| Crystal | Space group | System | Functional | Remark | Result |
|---|---|---|---|---|---|
| monoclinic HfO2 | P21/c | Ba on Hf's site next to interstitial F, charge 0, spin 1/2, about C1 symmetry, nucleus: F with 3 Hf at 2.17 to 2.66 Å, 2 O at 2.27 to 2.37 Å and 1 Ba at 2.40 Å, part of the defect, 3.02 Å from the atom with the most spin | HSE06 | a lower, rearranged state exists; in a test radical the isotropic part was over 25% off the all-electron value | principal ¹⁹F hyperfine value (smallest in size) 1.79 MHz; principal ¹⁹F hyperfine value (middle in size) -3.54 MHz; principal ¹⁹F hyperfine value (largest in size) -5.55 MHz; core-polarization part of the isotropic ¹⁹F hyperfine coupling -0.53 MHz |
| reactant complex of the gas-phase ligand exchange Hf(N(CH3)2)4 + SiH2I2 → Hf(N(CH3)2)3I + SiH2IN(CH3)2 | - | singlet state | r2SCAN-D4//ωB97X-D3(BJ) | not checked against measurements | enthalpy at 298 K relative to the separated reactants -38.5 kJ/mol |
| Ti:Hf0.5Zr0.5O2 in the antipolar Pbca phase, 12.5 cation% Ti | - | film constrained in plane to the (001) net of the polar phase, biaxially strained by +2%, own lowest-energy orientation, alloy modeled by one Hf14Zr14Ti4O64 SQS | r2SCAN+rVV10 | - | effective coordination number of O 3.4; mean bond length of O 2.132 Å |
| cleavage of Si-O in Si(C6H5)(OH)2-OSiH3 by H3PO4 in water, Si(C6H5)(OH)2-OSiH3 being a cluster model of either a low-k film or a silane monolayer | - | 3 additional explicit water molecules, 1 M etchant, associative mechanism | PBE0-D3(BJ)/SMD//B3LYP-D4 | this method missed its lab check; in ωB97M-V/SMD it lies below a neighboring minimum, so is no barrier from that side | Gibbs energy of the first transition state relative to the separated reactants (Si-O forms, 25 °C) 54.9 kJ/mol |
| the reaction Hf(N(CH3)2)3(NH)* → Hf(N(CH3)2)3* + NH* on Hf/N-terminated HfN(100) | - | - | rev-vdW-DF2 | this method puts whole depositions too far uphill | reaction energy (each species adsorbed separately) 1.92 eV |
| non-crystalline GeSe2 | - | reaction Ge-Se + H2 → Ge-H + H-Se of one molecule with one Ge-Se bond, IS, molecule beside a single 2.53 Å bond chosen for low ETS, 3 Se around the attacked Ge and 2 Ge around the leaving Se, whose other bond lies at 89° to this one | r2SCAN+rVV10 | a learned potential made the glass | Bader charge of the attacked Ge 0.69 e; Bader charge of the leaving Se -0.55 e; Bader charge of the molecule's attacking H -0.04 e; Bader charge of the transferred H 0.01 e |
| B1 N1 | F-43m | silicon–carbon complex (Si_{B}–C_{B}), charge 0, Cs symmetry, atom: the defect's C, with 3 N and 1 Si as neighbours | r²SCAN | - | on-site force constant (stiffest axis, with all other atoms held) 42.5 eV/Å²; on-site force constant (middle axis, with all other atoms held) 41.8 eV/Å²; on-site force constant (softest axis, with all other atoms held) 27.7 eV/Å² |
| the reaction MoO2I2* → MoOI2* + O* on Mo(321) precovered with 5.4 Al per nm² | - | 1.11 nm² cell | harmonic transition-state theory on r2SCAN+rVV10//rev-vdW-DF2 | the same calculation in rev-vdW-DF2 missed its lab check on clean surfaces' barriers; may be too fast, as any rise to the separated fragments isn't counted | log10 of the reaction probability per collision from the gas (300 °C) 0.0 |
| non-crystalline Al3O3N | - | one Kr atom, site of lowest insertion energy in one supercell, nearest atom of the unperturbed glass 2.1 Å from its center, tightest contact Kr–Al 2.51 Å | r2SCAN on r2SCAN+rVV10 geometries | not checked against measurements; a learned potential made the glass; bonds of the glass change | solution energy (from the free gas, negative if bound) 3.68 eV |
| C dangling bond on a hollow-site C adatom back-bonded to three Si, near the interface of SiO2 with the polar (0001) and (000-1) faces of 4H-SiC (model 3) | - | 0.5 Å into the amorphous SiO2 from interface 1, the Si face, (0001), of 4H-SiC against SiO2, total charge 0, reaction: C• + H2 → C-H + H | LC-ωPBE | one path at one site in one model; the reactants have a lower arrangement; the products have a lower arrangement; the same calculation in HSE06 missed its lab check | reaction energy (final less initial state) -0.42 eV |
| Si0.5Ge0.5(100), with OH on each dimer's Si and H on its Ge, on alternate sides of the row | - | N atom (bonded to 2 C and Hf, and to Si of the surface) of intact adsorbed Hf(NMe2)4, coverage 0.82 per nm² | r2SCAN+rVV10 | one random arrangement of the alloy; at best metastable, as a reacted form is lower | shortest bond length N-C 1.47 Å; longest bond length N-C 1.49 Å; bond length N-Hf 2.30 Å; bond length N-Si (to the surface) 1.90 Å; height above the adsorbate-free surface's top heavy atom 0.2 Å |
| Si dangling bond with three N back-bonds plus an added O atom near the interface between Si3N4 and the polar faces of GaN | - | 1.0 Å into amorphous Si3N4 from interface 2 (N face, (000-1), of GaN) | TASK | one site in one model; shallow levels aren't counted; a lower structure may be missing; the passivant also bonds to other atoms; its rebonding leaves an atom further out short of a bond | stable charge with the Fermi level at the VBM of GaN 1 e; stable charge with the Fermi level at the CBM of GaN -1 e |
| bare Ge(100) with asymmetric dimers in a p(2×2) arrangement | - | reaction MeOH → OMe* + H* (dissociative adsorption), 1.28 nm² supercell | RPBE//r2SCAN+rVV10 | not checked against measurements | adsorption energy before reaction (negative if bound) -0.13 eV; reaction energy (from the separated reactants to the product) -0.37 eV; reaction energy (from the separated reactants to the product, at the best site found) -0.60 eV |
| 2H-AlN | - | hydrogen–titanium complex (H_{i}–Ti_{Al}), overall spin moment 1 μB when the defect charge is +1, 0 μB when it is 0, metastable arrangement when it is 0 | r²SCAN | one charge is never the lowest (negative U); a lower electronic state was found; this method missed its lab check | transition level above valence band (+1/0) 4.28 eV; transition level below conduction band (+1/0) 0.62 eV |
| hydroxylated α-cristobalite SiO2(101) (single silanols, 4.9 OH/nm²) | - | reaction O-GeH3* + NH3 → O-GeH2(NH2)* + H2 (co-reactant's ligand exchange; following O-H* + Ge2H6 → O-GeH3* + GeH4; the grafted Ge is bonded to one O of the surface; GeH3 = germyl), cell area 1.63 nm² | HSE06-D3(BJ)//r2SCAN+rVV10 | r2SCAN+rVV10 missed its lab check on barriers | activation barrier (from the adsorbed state) 1.79 eV; transition-state energy (relative to the separated reactants) 1.08 eV; reverse barrier (from the adsorbed products) 1.46 eV |
| an α-In2Se3-type monolayer of GaInSe3 (Se-Ga-Se-In-Se from the bottom) | - | the polar form is the one with its fourfold metal below, in the reversed form with its fourfold metal above, on the polar form's lattice | r²SCAN | not checked against measurements | energy relative to the polar form 468.10 meV per 5-atom cell; electrostatic potential step (vacuum above minus below) 1.136 V |
| N1 Ta1 | P-6m2 | decohesion at a (10-10) layer of interstitial oxygen atoms, WC structure type, 2.95 O/nm² = 1 per 4 primitive 2D cells, no net cell charge, interplanar spacing at the cut 1.70 Å, terminations N and Ta on the two faces | r2SCAN+rVV10 on r2SCAN geometries | not checked against measurements; r2SCAN probably overstates the clean faces' magnetism | change in the rigid work of separation per O atom (from the pure crystal's) -2.82 eV; peak traction (in rigid separation, estimated at r2SCAN's peak opening) 54.1 GPa; relative change in the peak traction (from the pure crystal's, estimated at r2SCAN's peak opening) -16.7 % |
| non-crystalline In-Ga oxide of metal composition In:Ga = 2:1 | - | O atom (bonded to 3 In; 3.83 Å from the defect) at interstitial H (charge -1; as H on metal; nearest metals Ga at 1.6 Å, In at 2.1 Å, In at 2.6 Å, In at 3.2 Å and In at 3.5 Å) | LAK on r2SCAN geometries | such values missed their lab check; a learned potential made the glass; usually not the lowest form at this charge | quadrupole coupling C_Q of ¹⁷O 4.36 MHz |
| the reaction Ti(CH3CH(CH3)O)4* → Ti(CH3CH(CH3)O)3(CH3C(CH3)O)* + H* on Si-terminated C54-TiSi2(111) precovered with 2.8 CH3CH(CH3)O per nm² | - | 1.82 nm² cell | RPBE//rev-vdW-DF2 | the surface itself rearranges; the search may have missed a lower arrangement of the layer; it binds differently on the clean surface | energy of the transition state less that on the clean surface, both relative to the gas 0.84 eV |
| aqueous reaction of the HF2⁻ ion with Zr(OSiH3)2(OH)–OSiH3 (a molecular model of zirconium silicate) to cleave the Zr–O linkage | - | 3 extra explicit H2O, [etchant] = 1 M, incoming ligand coordinates to the metal first | r2SCAN-D4/SMD//B3LYP-D4 | this method missed its lab check; another path, with a much lower barrier, may be taken instead; the metal has fewer neighbors than in many solids, so may react far more easily than its film; the metal may hold too few waters; ωB97M-V's barriers on metals are below measured ones; forms with a further bridge, which can be much lower, were left out | Gibbs energy barrier at 25 °C (largest rise from the reactants or any minimum reached first) 56.2 kJ/mol; log10 of the Eyring rate per bond in s⁻¹ (25 °C, 1 mol/L of etchant) 2.9 |
| sodium and gallium co-doped ZnO, hexagonal BN-like polymorph with planarity enforced, 16.7% and 16.7% of cation sites respectively | - | zero stress, one Zn32Na8Ga8O48 special quasirandom structure (SQS) | HSE06 on r2SCAN+rVV10 geometries | this method missed its lab check | calculated band gap (counting any defect levels) 2.23 eV |
| hydrogenated amorphous silicon carbonitride (a-SiCN:H, 21 at.% H, Si46N32C26H28 cell) | - | reaction Si-N + H2 → Si-H + H-N of one molecule with one Si-N bond, for a single 1.87 Å bond selected for its low transition-state energy, attacked Si coordinated by 3 N and 1 C, leaving N by 3 Si at 108° and 133° to that bond | transition-state theory on r2SCAN+rVV10 | not checked against measurements; the glass is a bond-switching model; no tunnelling or back reaction | log10 of the prefactor in s⁻¹ (including the zero-point term, 25 °C) 13.5; log10 of the prefactor in s⁻¹ (including the zero-point term, 400 °C) 13.2; log10 of the prefactor in s⁻¹ (including the zero-point term, 900 °C) 13.0 |
| non-crystalline Ga-Zn oxide of metal composition Ga:Zn = 1:1 | - | O atom (bonded to 1 Ga and 3 Zn; to 1 Ga and 2 Zn without the defect; 2.97 Å from the defect) at interstitial H (charge -1; as H on metal; nearest metals Zn at 1.6 Å, Zn at 1.8 Å, Ga at 3.1 Å, Ga at 3.2 Å and Zn at 3.3 Å) | LAK on r2SCAN geometries | such values missed their lab check; a learned potential made the glass; usually not the lowest form at this charge | quadrupole coupling C_Q of ¹⁷O 3.16 MHz |
| amorphous 1:2:1 indium-gallium-zinc oxide | - | Ga atom (bonded to 5 O at 1.86 to 1.98 Å), quenched, defect-free, sample ID 8 | r2SCAN with semicore states | such values missed their lab check; a learned potential made the glass | quadrupole coupling C_Q of ⁷¹Ga 12.4 MHz |
| aqueous Si–O hydrolysis (cluster: SiF3-OSi(OH)F2, model for: SiO2, reagent: H2O, assisting species: H3PO4) | - | 3 additional explicit water molecules, 1 M etchant, associative mechanism | r2SCAN-D4/SMD//B3LYP-D4 | this method missed its lab check; no saddle was found, so a constrained structure stands in for it | Gibbs energy of the first transition state relative to the separated reactants (Si-O forms, 25 °C) 10.4 kJ/mol |
| H interstitial near the interface of pseudomorphic In0.5Ga0.5P with GaAs(001) | - | distance from interface 1 7.1 Å into GaAs, charge +1 structure bonded to 1 As + 1 Ga, charge -1 structure bonded to 1 Ga | HISS | one site in one model; the same calculation in HSE06 missed its lab check | effective correlation energy U (charge 0) -0.80 eV |
| C1 Hf1 | Fm-3m | ruthenium hopping between interstitial positions | HSE06 on r2SCAN geometries | not checked against measurements; a hybrid on so coarse a k-mesh is unreliable in a metal | migration barrier (in all three dimensions) 1.13 eV |
| product complex of the gas-phase protolysis Hf(N(CH3)2)3Cp + HI → Hf(N(CH3)2)2CpI + HN(CH3)2 | - | singlet state | PW6B95-D3(BJ)//ωB97X-D3(BJ) | not checked against measurements | enthalpy at 298 K relative to the separated reactants -148.4 kJ/mol |
| Mo-doped MgZnO2 (Pmc2₁), 12.5% Mo_Zn, 2.6×10²¹ cm⁻³ | - | ordered alloy host, neutral periodic dopants, undoped r2SCAN lattice kept, Wyckoff site symmetry m, no SOC | TASK on r2SCAN geometries | not checked against measurements; the host is distorted throughout the cell; another form is close in energy, and other methods may prefer it; the valence band edge is ill-defined | mean energy of the lowest majority-spin Mo d level in the conduction band (above the valence band edge) 3.82 eV; bottom of the lowest majority-spin Mo d level in the conduction band (above the valence band edge) 3.77 eV; top of the lowest majority-spin Mo d level in the conduction band (above the valence band edge) 3.86 eV; filling of the lowest majority-spin Mo d level in the conduction band 0.0 %; share on Mo of the lowest majority-spin Mo d level in the conduction band 72 % |
| cubic Sc2O3 | Ia-3 | bismuth at the scandium position, lattice site of multiplicity 8 and Wyckoff letter a, bonded to 6 O, bond lengths averaging 2.12 Å | DD-RSH-CAM | - | distance from the Bi atom to its nearest neighbour, O (charge +2) 2.07 Å; displacement of the Bi atom from the lattice site (charge +2) 0.00 Å; distance from the Bi atom to its nearest neighbour, O (charge 0) 2.30 Å; displacement of the Bi atom from the lattice site (charge 0) 0.01 Å; distance from the Bi atom to its nearest neighbour, O (charge -2) 2.28 Å; displacement of the Bi atom from the lattice site (charge -2) 0.62 Å |
| an O vacancy with added F near the interface of orthorhombic HfO2(100) on amorphous SiO2 | - | 0.7 Å into the orthorhombic HfO2 from interface 1 | r²SCAN | one site in one model; not checked against measurements | binding energy (positive if bound) relative to a free F atom (charge +1 before and after) 7.24 eV; binding energy (positive if bound) relative to a free F atom (Fermi level at the CBM of orthorhombic HfO2) 6.49 eV |
| a 4-atom Sn cluster on Pt(111) | - | unreacted with the surface | PBEsol | the same calculation in r2SCAN+rVV10 missed its lab check | energy of the heaped or upright form less the flat-lying form 2.28 eV |